We ran GFN1-xTB (tight binding) on As incorporated on the C sublattice (site 1 of 3) in SnSi5C3Ge3 in Pmm2, no. 25 (1 in every 12 substituted) and found that its average DOS within approximately ±0.4 eV of the Fermi level is 0.106 states/eV per atom.
We ran HSE on Sc8Te in P-62m, no. 189 and found that its average DOS within approximately ±0.4 eV of the Fermi level is 0.728 states/eV per atom.
We ran MVS on karelianite (divanadium trioxide) and found that its average DOS within approximately ±0.4 eV of the Fermi level is 0.654 states/eV per atom, its spin polarization near the Fermi level is 97.02 % and its largest single-site spin moment (m_max) is 1.852 μB. Measurements on it find an ordered moment of 1.2 μB (for V).
When Sc incorporated on the Zr sublattice in Zr2Ir6B in P4/mmm, no. 123 (1 in every 8 substituted) is calculated with GGA-PBEsol, the average DOS within approximately ±0.4 eV of the Fermi level is 0.386 states/eV per atom.
When the neutral Hf vacancy (site 1 of 2) in Hf4NbC5 in C2/m, no. 12 (30 atoms/cell) is calculated with r²SCAN, the average DOS within approximately ±0.4 eV of the Fermi level is 0.317 states/eV per atom.
We ran HSE12s on neutral interstitial Ar in Ba2Au5Ge3 in P-4m2, no. 115 (30 atoms/cell) and found that its average DOS within approximately ±0.4 eV of the Fermi level is 0.281 states/eV per atom.
When I substituting for Te (site 1 of 2) in In4BiTe3 in I4/mmm (1 in 12) is calculated with HISS, the average DOS within approximately ±0.4 eV of the Fermi level is 0.321 states/eV per atom.
When Ti9Sc2Al25 in Immm (middle pair) is calculated with HSE12s, the average DOS within approximately ±0.4 eV of the Fermi level is 0.444 states/eV per atom.